Calculated properties

Crystal	Space group	Method	Average distance between Nb and its 8 nearest neighbours [Å]
Ta3NbRu6	Amm2	r2SCAN	2.687
TiNb$_{2}$Ni$_{3}$Cu$_{3}$Al$_{3}$	Imm2	r2SCAN	2.606
NbV3Rh4In2	Amm2	r2SCAN	2.646